Simulation summary

Formula & Space group & System & Functional & Remark & Stiffness of the softest long-wavelength acoustic wave (at 20% tensile strain) [GPa] & Stiffness of the softest long-wavelength acoustic wave (at 22.5% tensile strain) [GPa] \\
\hline
Mo3Si & Pm-3n & Cr3Si-type structure, in tension along [100], other stresses relaxed & r2SCAN & past the first instability in r2SCAN & 15.3 & 8.4 \\